DFT results

r2SCAN+rVV10 run on Si(100)-(2×1), with one H on each dimer atom, etch step F2(g) → F (on a further Si and a further Si) + F (on the site's own Si), with the surface's Si-Si parted (the first reaction of F2 near the Si-Ge dimer bond of (*Ge)2(*GeH)SiH; Ge in place of three of the site's Si neighbours), 1.18 nm² cell finished: zero-point energy correction to the reaction energy, from separated reactants to product = 0.05 eV
RPBE//rev-vdW-DF2 run on adsorbed RuF₅ on Al-terminated RuAl(100) (remark: the same calculation in rev-vdW-DF2 missed its lab check on binding energies) finished: harmonic Gibbs free energy of adsorption at 10 Pa and 200 °C = -6.30 eV, harmonic Gibbs free energy of adsorption at 10 Pa and 300 °C = -6.01 eV, harmonic Gibbs free energy of adsorption at 10 Pa and 400 °C = -5.72 eV
DFT-HSE06 run on Hf₂PdSb₃ (space group P4̄m2, no. 115), structure optimized with r2SCAN finished: ρλ along the a axis at constant λ = 15.2 ×10⁻¹⁶ Ω m², ρ₀λ product along c (constant mean free path approximation) = 70.5 ×10⁻¹⁶ Ω m², ρλ product (constant mean free path, from the direction-averaged conductivity) = 20.6 ×10⁻¹⁶ Ω m²
ωB97X-D3(BJ) run on homogeneous gas reaction WO₂Cl₂ + H → WO₂Cl + HCl (abstraction by H) finished: entropy change from separated reactants to the transition state on the doublet potential energy surface at 298 K and 1 bar = -86.7 J/(mol K), ZPE(TS) − ΣZPE(isolated reactants) for the doublet path = 10.9 kJ/mol
DFT-PBEsol run on Ru vacancy in a stack of amorphous HfO2 between Ru(0001) electrodes, topmost electrode plane facing the oxide at interface 1, 1 Hf + 9 Ru ligands, Ns = 10.5×10¹³ cm⁻² (remark: one site in one model; only its sign was checked against measurements) finished: change in electron barrier height, ΔΦB,n (positive = higher EWF) = -0.09 eV
DFT-r2SCAN run on Sn at the coincidence interface of Rh(111) with O-terminated α-quartz SiO2(0001), one solute atom per 0.81 nm², matched at 13:4 surface cells, rotated by 13.9°, SiO2 strained by -1.5% and -1.5% (remark: not checked against measurements; an idealized interface, with no sites tried inside the SiO2; the host has moments that may be an artifact; the fracture surfaces are metastable; the bare oxygen-rich face may have a lower form) finished: free-surface segregation energy of a solute from a substitutional site in bulk Rh to the Rh fracture surface (negative if bound) = -2.11 eV
DFT-PBEsol run on wurtzite Al₀.₇₅Sc₀.₂₅N with 6.25% Mg on the cation sublattice compensated by V_N on 2.08% of N sites, 0 GPa, Al₃₃Sc₁₂Mg₃N₄₇ quasirandom supercell, single configuration (remark: not checked against measurements) finished: cell parameter a = 3.254 Å, c = 4.980 Å
r2SCAN on r2SCAN+rVV10 geometries run on hydroxylated α-cristobalite SiO₂(101) (single silanols, 4.9 OH/nm²), C atom (in C7H12HfN; bonded to H, 2 C and Hf; one of 5 alike) of the adsorbed product of the step O-Hf(C5H5)(NMe2)2* + H2 → O-HfH(C5H5)(NMe2)* + HNMe2 (earlier: HfCp(NMe2)3 binds at O-H and loses NMe2 as HNMe2), adsorbed at an areal density of 0.61/nm² (remark: the product may have lower forms) finished: ground-state q_Bader(C) = -0.09 e, Bader charge of C with the core hole (hole charge included) = -1.29 e, Bader electrons gained by the adsorbate upon core-hole creation (overestimates the charge transfer) = 0.11, range (max − min) of C 1s shifts over like atoms in the initial-state approximation = 0.13 eV
transition-state theory on optB88-vdW//r2SCAN+rVV10 run on OH-terminated amorphous TiO₂ (4.1 OH nm⁻²), aniline adsorbed, cell footprint 1.46 nm², gas pressure set to 10 Pa (remark: not checked against measurements; one patch of a glass that a learned potential made) finished: log10 of the fractional coverage of physisorbed or chemisorbed intact molecules in equilibrium with the gas at 250 °C, not counting reactions = -1.7
LAK on r2SCAN geometries run on low-density non-crystalline InGaZnO₄ (mass density 4.75 g/cm³), O atom (bonded to 1 In, 1 Ga and 1 Zn; 2.58 Å from the defect) at an O vacancy holding one H (charge +1; as H on metal; the missing O was bonded to 2 In and 1 Ga; nearest metals Ga at 1.8 Å, In at 2.3 Å, In at 2.4 Å, Ga at 3.3 Å and Zn at 3.4 Å) (remark: such values missed their lab check; a learned potential made the glass) finished: NQCC C_Q for ¹⁷O = 4.94 MHz
transition-state theory on r2SCAN+rVV10 run on amorphous Si3N4 with 4.3 NH2 and 4.3 NH per nm², (benzene)(1,3-cyclohexadiene)ruthenium adsorbed on a full inhibitor layer of acetylacetone (enol) (bound by Hacac + NH2* → C5H7O2* + NH3; 3.4 per nm²), 1.16 nm² cell, gas at 10 Pa (remark: not checked against measurements; one patch of a glass that a learned potential made; the slab has a lower form; with estimated vibrations) finished: log10 of the fractional coverage of physisorbed or chemisorbed intact molecules in equilibrium with the gas at 250 °C, not counting reactions = -8.9
DFT-HSE06 run on Nb on Hf's site in free-standing monolayer 1T-HfS2 (remark: such sites, shapes and spins missed their lab check) finished: spin magnetic moment per supercell, charge state -1 = 2 Bohr magnetons, nearest-neighbor Nb–S distance in charge state -1 = 2.55 Å, Nb Bader charge, charge state -1 = 1.74 e, spin magnetic moment per supercell, charge state -2 = 3 Bohr magnetons, nearest-neighbor Nb–S distance in charge state -2 = 2.58 Å, Nb Bader charge, charge state -2 = 1.57 e
PBE0-D3(BJ)/SMD//B3LYP-D4 run on aqueous reaction HF + H14OSi9 (SMILES O[Si]12[SiH2][SiH]3[SiH2][SiH]([SiH2][SiH]1[SiH2]3)[SiH2]2) → H15FOSi9 (SMILES O[Si]1(F)[SiH2][SiH]2[SiH2][SiH]([SiH3])[SiH2][SiH]1[SiH2]2), solutes in molecular (undissociated) form, 1 M in pure water, implicit solvation only (remark: checked against only a few measurements; the continuum hydrates HF too weakly) finished: ΔG of reaction (25 °C) = -81.9 kJ/mol
HSE06-D3(BJ)//r2SCAN+rVV10 run on bare NiO(100), etch step Br2(g) → 2 Br (each on 1 Ni) (Br2 breaking its Br-Br bond), 1.38 nm² cell (remark: not checked against measurements; a structure isn't fully relaxed; no Hubbard U) finished: energy of the product relative to the separated reactants = -0.56 eV
PBEsol on rescaled r2SCAN geometries run on Cu (space group Fm-3m), B-Cl pair (interstitial B and Cl on Cu's site), 108-site supercell, 1.95 Å apart, sharing no host neighbours, B beside 5 Cu (remark: not checked against measurements; the lone B has another site of nearly the same energy) finished: E_bind (> 0 attractive, < 0 repulsive) = -0.069 eV
r2SCAN+rVV10 run on K adatom on free-standing graphene with a hexavacancy (one six-membered ring missing) whose 6 rim atoms are replaced by O, relaxed adsorption geometry (remark: the spin state depends on the k-mesh) finished: Hirshfeld spin moment of K = 0.00 Bohr magnetons, total magnetization = 0.67 Bohr magnetons
r2SCAN+rVV10 run on an α-In2Se3-type monolayer of In2Se3, at +1% biaxial strain, in a form that is polar, but stacked as AbBaC, on the polar form's lattice (remark: not checked against measurements) finished: ΔE_tot w.r.t. the polar polymorph = 5.86 meV per 5-atom cell
r2SCAN on PBEsol geometries run on structurally amorphous Ir₃₅Al₆₅, generated by melt quenching (remark: a learned potential made the glass) finished: total DOS per atom at the Fermi energy = 0.29 states/(eV atom)
harmonic transition-state theory on rev-vdW-DF2 run on the reaction Si(CH3)3(OC(CF3)(CHC(CF3)(O)))* → Si(CH3)2(OC(CF3)(CHC(CF3)(O)))* + CH3* on Ir(111) (remark: this method missed its lab check on barriers) finished: log10 of the forward rate constant in s⁻¹ at 200 °C = 1.6, log10 of the forward rate constant in s⁻¹ at 300 °C = 3.4, log10 of the forward rate constant in s⁻¹ at 400 °C = 4.7, log10 of the reverse rate constant in s⁻¹ at 300 °C, per site at unit coverages = -4.1, log10 of the fraction of gas-phase collisions with the surface that lead to reaction at 300 °C = -0.1
ωB97M-V//ωB97X-D3(BJ) run on TeHF⁺ → H⁺ + TeF in the gas phase (remark: not checked against measurements) finished: E_diss at 0 K = 6.89 eV
PBE0-D3(BJ)//ωB97X-D3(BJ) run on the product complex of the gas-phase reaction Ru(C2H5)Cp(CO)2 + Si(NH2)4 → Ru(NHSi(NH2)3)(C2H5)(CO)2 + CpH, singlet; second reactant: a molecular model of an amino group; surface modeled: silicon nitride (remark: not checked against measurements) finished: relative enthalpy ΔH at 298 K (isolated reactants taken as zero) = 69.7 kJ/mol
transition-state theory on optB88-vdW//r2SCAN+rVV10 run on bare Mo(110), reaction InMe3 → InCH3* + CH3* + CH3* (in which further bonds part too; InMe3 = trimethylindium), 1.12 nm² cell, gas at 10 Pa (remark: r2SCAN+rVV10 missed its lab check on sticking probabilities; an upper limit; no saddle was found; other bonds change too) finished: log10 of the site-normalised net rate (s⁻¹) at 150 °C, parallel reactions not considered = 4.3, log10 of the site-normalised net rate (s⁻¹) at 250 °C, parallel reactions not considered = 4.3, log10 of the site-normalised net rate (s⁻¹) at 350 °C, parallel reactions not considered = 4.2, log10 of the site-normalised net rate (s⁻¹) at 450 °C, parallel reactions not considered = 4.2
DFT-r2SCAN run on an O vacancy in amorphous In-Ga-Zn oxide (In:Ga:Zn = 1:2:1), 171-atom sample no. 3 (remark: a learned potential made the glass; not checked against measurements; corrected for the glass's own relaxation) finished: percolation threshold energy for long-range hopping above the most stable site, charge state +2 = 1.43 eV
ωB97X-D3(BJ) run on gaseous YCl3(CO)⁻, doublet, anion of: carbonyltrichloroyttrium finished: net atomic charge of yttrium in the Hirshfeld scheme = 0.49 e, minimum Hirshfeld atomic charge q(Cl) = -0.39 e, highest net charge on an individual chlorine atom from Hirshfeld population analysis = -0.37 e, CO ligand charge (Hirshfeld) = -0.34 e, Hirshfeld ρs(Y) = 0.27, lowest Hirshfeld spin population (Nα − Nβ) on one Cl atom = 0.01
r2SCAN-D4//ωB97X-D3(BJ) run on gaseous RuO4, name: ruthenium tetroxide (remark: the double hybrid and the other functionals disagree) finished: vertical ionization potential = 12.46 eV
r2SCAN+rVV10 run on OH-terminated amorphous HfO₂ (6.7 OH nm⁻²), reaction C3H7O* → C3H6 + O* + H* at a full inhibitor layer of isopropanol (bound by iPrOH + OH* → C3H7O* + H2O; 5.0 per nm²), A = 1.19 nm² per cell (remark: this method missed its lab check on layers' densities and losses; a lower path may exist; one patch of a glass that a learned potential made) finished: activation energy Ea = 1.91 eV
ωB97M-V//ωB97X-D3(BJ) run on gas-phase fragmentation of precursor ion [InBr₃(CO)]⁻ (a loose complex) to product ion [InBr₃]⁻ by neutral loss of CO (remark: not checked against measurements) finished: E_diss at 0 K = 0.09 eV
r2SCAN+rVV10 run on ferroelectric orthorhombic phase of ZrO₂ with 6.25% Si on cation sites, the dopants filling neighbouring cation layers perpendicular to [010] one after another, no applied stress, Zr₃₀Si₂O₆₄ supercell, polarization reversed uniformly by way of the tetragonal phase (remark: not checked against measurements; the reversed state isn't stable) finished: kinetic barrier to reach the tetragonal polymorph = 5.7 meV per formula unit
DFT-r2SCAN run on In-Ga-Zn oxide (amorphous, 4:1:1 metal atomic ratio), O atom (bonded to 3 In and 1 Zn; 2.82 Å from the defect) at interstitial H (charge -1; as a hydroxyl; nearest metals In at 2.4 Å, Zn at 2.5 Å, In at 2.5 Å, In at 2.8 Å and In at 2.9 Å) (remark: not checked against measurements; a learned potential made the glass; metals trap two of the electrons, and in HSE06 such forms are almost never as stable as charge +1; includes a lasting rearrangement of the glass; without the cell's charged background, about 0.2 eV higher per unit of positive charge; with the core hole its sign may differ) finished: O 1s XPS binding energy shift (initial-state approximation) referenced to the mean of all O sites in the defect-free film = -0.03 eV, defect-induced initial-state shift in the O 1s binding energy of the same atom = -0.38 eV
r2SCAN+rVV10 run on isolated Ti adatom on Ta(110) (remark: functionals disagree on its spin) finished: shortest adatom–Ta bond length at the global-minimum site = 2.64 Å, height above the topmost atom of the clean surface at the most stable adsorption site = 1.98 Å, Bader charge at the lowest-energy site = 0.54 e, absolute Hirshfeld spin moment of the adatom at its most stable site = 1.63 Bohr magnetons
r2SCAN + Boltzmann transport run on hcp Zn (space group P63/mmc) finished: phonon-limited electrical resistivity along a at 673 K = 15.3 μΩ cm, electrical resistivity due to phonon scattering at 673 K, current along c = 19.4 μΩ cm, directionally averaged electron-phonon resistivity at 673 K = 16.5 μΩ cm
PBE0-D3(BJ) run on gas-phase reaction GaMe2(NSi2H6) → GaMe2 + NSi2H6, NSi2H6: disilylamido (remark: not checked against measurements) finished: DH_298 (bond dissociation enthalpy) = 405.7 kJ/mol, ΔrS(298 K, 1 bar) = 191 J/(mol K)